Crystal	Case	Theory	²⁷Al C_Q [MHz]	net spin within the atom's Voronoi cell [electrons]
AlN	Hg incorporated on the Al sublattice (Hg_{Al}), charge 0, spin 1/2, about C3v symmetry, nucleus: Al with 4 N at 1.89 to 1.90 Å, 2.78 Å from the atom with the most spin	DD-PBE0 on HSE06 geometries	1.52	-0.002